When SrC2N2Se2 (C2/c) is calculated with HSE06@PBE, the theoretical band gap is 4.4 eV.